DFT results

Sr₆MgAu (Amm2); DFT (r2SCAN); spin polarization of the current: -25 %
K₂EuCuCl₆ (P1̄); r²SCAN+U+rVV10; spin polarization of the current: 100 %